uncovered (110) face of molybdenum, C atom (bonded to 3 C, and to Mo of the surface) of intact adsorbed Pt(MeCp)Me3, at a coverage of 0.89/nm² by r2SCAN on r2SCAN+rVV10 geometries (remark: partly dissociated, with a bond stretched by over 18%) -> Bader effective charge of carbon in the ground state -0.22 e, Bader charge on C in the core-hole state, including the charge of the hole -1.21 e, Bader electron gain ΔN of the adsorbate in response to core ionization (overestimates the transferred charge) 0.87